LDA (VWN) predicts that Hf3UN4 [Pm-3m] (remark: doubtful: it includes the strain energy of another functional's geometry) has an energy of mixing from UN and HfN in the Fm-3m structure of -12.93 meV/atom.